Crystal; Symmetry; System; Method; Remark; Result
ScAl7N8; Cm, no. 8; substitutional W impurity at the Sc site (WSc), chemically ordered alloy, growth conditions giving the lowest formation energy, Δμ(W) = 0 eV, Δμ(Sc) = -3.33 eV with respect to elemental W and Sc; r2SCAN with HSE06 band edges; "the host itself is unstable; the chemical potentials are unsure; not checked against measurements"; "formation energy with Fermi level at valence band top (charge +2) -3.83 eV; formation energy with Fermi level at valence band top (charge +1) -1.22 eV; formation energy with Fermi level at valence band top (charge 0) 2.98 eV; formation energy with Fermi level at valence band top (charge -1) 7.96 eV; formation energy with Fermi level at valence band top (charge -2) 13.00 eV; formation energy with Fermi level in mid gap 1.46 eV"
orthorhombic antipolar ZrO2 (space group No. 61, Pbca) containing aluminum on 6.25% of its cation sites and charge-balancing oxygen vacancies on 1.56% of its O sites; -; Zr30Al2O63 SQS supercell, one configuration, matched to the polar phase's (001) plane at -1% biaxial strain, own lowest-energy orientation; PBEsol; not checked against measurements; "shortest edge of the pseudocubic cell 4.983 Å; middle edge of the pseudocubic cell 5.085 Å; longest edge of the pseudocubic cell 5.188 Å"
CaPt5; P6/mmm; r2SCAN structure; LAK; -; mean Fermi velocity 6.31 ×10⁵ m/s
germanium (100) surface, initially bare with p(2×2) buckled dimers, after adsorption of 6.3 × 10¹⁴ HF molecules/cm²; -; 1.28 nm² slab cell; r2SCAN+rVV10; a rebuilt layer, which a real surface needn't reach; "mean Bader charge before the modification (surface Ge bonded to 1 H of the added atoms) 0.07 e; mean Bader charge after the modification (surface Ge bonded to 1 H of the added atoms) 0.35 e; mean length of the intact back bonds to Ge before the modification (surface Ge bonded to 1 H of the added atoms) 2.506 Å; mean length of the intact back bonds to Ge after the modification (surface Ge bonded to 1 H of the added atoms) 2.456 Å"
bond scission of adsorbed HCHO that gives CH2* and O* on molybdenum (110); -; -; r2SCAN+rVV10//rev-vdW-DF2; not checked against measurements; reaction energy (each species adsorbed separately) -1.65 eV
gaseous W(NtBu)2⁻; -; doublet, anion of: bis(tert-butylimido)tungsten; PBE0-D3(BJ)//ωB97X-D3(BJ); -; electronic energy of the quartet relative to the doublet 0.09 eV
amorphous SiO2 surface with an OH density of 4.1 nm⁻²; -; "reaction [C2H3O2]* + Ru(PhEt)(Et-chd) → [C2H3O2]Ru(PhEt)* + Et-chd (Ru(PhEt)(Et-chd) = (1-ethyl-1,4-cyclohexadiene)(ethylbenzene)ruthenium) at a full inhibitor layer of acetic acid (bound by AcOH + OH* → C2H3O2* + H2O; 3.4 per nm²), in-plane cell area 1.45 nm²"; r2SCAN+rVV10; "not checked against measurements; from a constrained structure, not a true saddle; one patch of a glass that a learned potential made; the products lie above the transition state; the slab has a lower form"; transition-state energy (relative to the separated reactants) 1.48 eV
MoCl4 + N2H4 → Mo(NH2NH)Cl3 + HCl (gas-phase protonolysis); -; -; ωB97X-D3(BJ); -; "Mo-N distance (new bond in the first product) 1.92 Å; Mo-N Mayer bond order (new bond in the first product) 1.45; Hirshfeld charge on the Mo in the first product 0.60 e; H-Cl distance (new bond in the second product) 1.28 Å; H-Cl Mayer bond order (new bond in the second product) 0.99"